DFT results

the reaction SiH2Cl2* → SiHCl2* + H* on Si-terminated IrSi(011) (axes b < a < c) precovered with 5.1 F per nm², 1.57 nm² cell by r²SCAN+rVV10//rev-vdW-DF2 (remark: the same calculation in rev-vdW-DF2 missed its lab check on clean surfaces' barriers; the clean surface's value is doubtful) => energy of the transition state less that on the clean surface, both relative to the gas -0.13 eV
chd(ads) → cyclo[CH2CHCHCHCHCH](ads) + H(ads) on CH2CHCH2-precovered Rh(111) (3.0 CH2CHCH2 per nm²), 1.01 nm² cell, chd: 1,3-cyclohexadiene by r²SCAN+rVV10//rev-vdW-DF2 (remark: the same calculation in rev-vdW-DF2 missed its lab check on clean surfaces' barriers; the barrier may be too high, as the path starts above the reactants' lowest state; the layer rearranges into a higher form than its reference, and a lower one may exist; the slab's lower magnetic state isn't used; the clean surface's value is doubtful) => energy of the transition state less that on the clean surface, both relative to the gas 1.21 eV
the reaction SiH2I2* → SiHI2* + H* on Co/Si-terminated CoSi(100) precovered with 5.1 I per nm², 1.17 nm² cell by rev-vdW-DF2 (remark: this method missed its lab check on clean surfaces' barriers; the layer rearranges into a higher form than its reference, and a lower one may exist; the search may have missed a lower arrangement of the layer; it binds differently on the clean surface; the clean surface's value is doubtful) => energy of the transition state less that on the clean surface, both relative to the gas 1.84 eV
decomposition of surface-bound CH3CH2OH to surface-bound CH3CH2O and H on Ru(0001) with 5.9 coadsorbed CH3 per nm², surface cell area 1.02 nm² by RPBE//rev-vdW-DF2 (remark: it binds differently on the clean surface) => energy of the transition state less that on the clean surface, both relative to the gas 0.31 eV
the reaction Ti(C6H6)2* → Ti(cyclo[CCHCHCHCHCH])(C6H6)* + H* on Si-terminated C54-TiSi2(111) precovered with 7.7 CH3 per nm², 1.82 nm² cell by r²SCAN+rVV10//rev-vdW-DF2 (remark: the same calculation in rev-vdW-DF2 missed its lab check on clean surfaces' barriers; the surface itself rearranges; the layer rearranges into a higher form than its reference, and a lower one may exist; the barrier may be too low, as DFT didn't follow the whole path; it binds differently on the clean surface) => energy of the transition state less that on the clean surface, both relative to the gas 2.34 eV
reaction Ru(acac)2(CO)2* → Ru(acac)(CO)2* + acac* on Al-terminated RuAl(100) precovered with 2.5 CH3 per nm², 1.61 nm² cell, acac: acetylacetonate by RPBE//rev-vdW-DF2 (remark: the clean surface was searched harder than the layer; it binds differently on the clean surface) => energy of the transition state less that on the clean surface, both relative to the gas 0.49 eV
the reaction Ir(MeCp)(cod)* → Ir(MeCp)* + cod* on Ir(111) precovered with 5.0 O per nm², 1.61 nm² cell, cod: 1,5-cyclooctadiene by rev-vdW-DF2 (remark: this method missed its lab check on clean surfaces' barriers; the barrier may be too high, as the path starts above the reactants' lowest state; DFT didn't follow the whole path; the clean surface's value is doubtful) => energy of the transition state less that on the clean surface, both relative to the gas 0.38 eV
WOCl4* → WOCl3* + Cl* on H-precovered, Si-terminated tetragonal WSi2(112) (7.2 H/nm²), surface cell area 1.24 nm² by rev-vdW-DF2 (remark: this method missed its lab check on clean surfaces' barriers; the layer rearranges into a higher form than its reference, and a lower one may exist; the clean surface was searched harder than the layer; DFT didn't follow the whole path; the clean surface's value is doubtful; it binds differently on the clean surface) => energy of the transition state less that on the clean surface, both relative to the gas 1.17 eV